{"formula": "tetragonal LaNi9Si2", "sg": "I4_1/amd, No. 141", "case": "geometry optimized at the r²SCAN level", "xc": "LAK", "mean Fermi velocity [×10⁵ m/s]": 2.95}
{"formula": "A15 triniobium aluminide", "xc": "rev-vdW-DF2", "remark": "not checked against measurements", "harmonic free energy of formation at 200 °C [eV/atom]": -0.174, "harmonic free energy of formation at 300 °C [eV/atom]": -0.174, "harmonic free energy of formation at 400 °C [eV/atom]": -0.174}
{"formula": "zinc-blende GeSi", "sg": "F-43m", "case": "interstitial F, ordered model, charge -1", "xc": "r2SCAN meta-GGA", "on-site force constant of F (softest direction) [eV/Å²]": 4.0, "on-site force constant of F (intermediate direction) [eV/Å²]": 4.0, "on-site force constant of F (stiffest direction) [eV/Å²]": 5.7}
{"formula": "CH3C(O)O* → CH2C(O)O* + H* on Mo(111)", "xc": "RPBE//rev-vdW-DF2", "remark": "not checked against measurements", "reaction energy (each species adsorbed separately) [eV]": -0.12}
{"formula": "one Cr atom on free-standing single-layer 1H-MoS2 with a lone substitutional Nb on one Mo position", "xc": "HSE06+rVV10 on r²SCAN+rVV10 geometries", "remark": "the same calculation in r2SCAN+rVV10 missed its lab check", "binding energy (at its deepest site, against the free atom, positive if bound) [eV]": 3.12, "energy relative to the free atom (at the transition state for passing through) [eV]": 1.71, "energy relative to an adatom on the pristine sheet (at its deepest site) [eV]": -1.90, "energy relative to an adatom on the pristine sheet (at the transition state for passing through) [eV]": 2.92}
{"formula": "Ru(0001)-(2×2) with 0.25 ML of O in hcp sites", "case": "C atom (bonded to 2 O) of intact adsorbed CO2, adsorbed at a surface density of 0.99 × 10¹⁴ per cm²", "xc": "RPBE ΔSCF on r²SCAN+rVV10 geometries", "core-level C 1s binding energy (from the Fermi level, calibrated to one measured line) [eV]": 288.94}
{"formula": "RuAl", "sg": "Pm-3m", "case": "F migration by the interstitial mechanism", "xc": "RPBE + harmonic transition-state theory on rescaled r²SCAN geometries and vibrations", "remark": "not checked against measurements; rough, as the barrier is comparable to kT; most of the impurity would be trapped at vacancies, so a measured diffusivity would be lower", "log10 of the diffusivity in m²/s (100 °C)": -8.8, "log10 of the diffusivity in m²/s (400 °C)": -8.2, "log10 of the diffusivity in m²/s (800 °C)": -7.9, "activation energy of diffusion (Arrhenius slope at 400 °C) [eV]": 0.11, "log10 of the diffusion prefactor D0 in m²/s (400 °C)": -7.4}
{"formula": "hexagonal InMgY", "sg": "P-62m, No. 189", "case": "geometry optimized at the r²SCAN level", "xc": "r2SCAN meta-GGA", "mean Fermi velocity [×10⁵ m/s]": 4.89}